Task: estimate the PBEsol result for a neutral Si interstitial in SnSi13 (I-4m2) (28-atom cell).
Answer: calculated highest occupied to lowest unoccupied eigenvalue gap 0.000 eV

Task: estimate the HISS result for yttrium indium zirconium telluride (Y$_3$In$_3$ZrTe$_8$) (No. 166).
Answer: calculated highest occupied to lowest unoccupied eigenvalue gap 0.083 eV

Q: What does HSE06 give for Sb incorporated on the Cd sublattice (next to 3 S and 1 Se) in Mg$_3$Cd$_3$S$_2$Se$_4$ (No. 156) (1 out of 12)?
A: The calculated highest occupied to lowest unoccupied eigenvalue gap is 1.012 eV, the net μ$_{spin}$ per cell is 1 Bohr magnetons and the maximum local spin moment is 0.374 Bohr magnetons.

Q: What does PBEsol give for La incorporated on the Ba sublattice (10-fold site) in Ba-Al compound Ba$_4$Al$_5$ (No. 194) (1 out of 16)?
A: The calculated highest occupied to lowest unoccupied eigenvalue gap is 0.000 eV.

Task: estimate the HSE06 result for Pb incorporated on the Al sublattice in Ga$_3$AlBAs$_5$ (No. 44) (1 out of 5).
Answer: calculated highest occupied to lowest unoccupied eigenvalue gap 0.000 eV

Task: estimate the DD-r2SCANH result for F incorporated on the O sublattice (site 5 of 5) in H$_2$CuSeO$_5$ (No. 2) (1 out of 20).
Answer: calculated highest occupied to lowest unoccupied eigenvalue gap 3.202 eV, net μ$_{spin}$ per cell 3 Bohr magnetons and maximum local spin moment 0.827 Bohr magnetons

Q: What does PBEsol give for Br incorporated on the S sublattice in Cu$_2$HgSiS$_2$Te$_2$ (No. 5) (1 out of 8)?
A: The calculated highest occupied to lowest unoccupied eigenvalue gap is 0.000 eV.

Q: What does HSE06+D3(BJ) give for I incorporated on the Br sublattice in ytterbium oxybromide (No. 129) (1 out of 8) (remark: 4f levels left out)?
A: The calculated highest occupied to lowest unoccupied eigenvalue gap is 5.168 eV.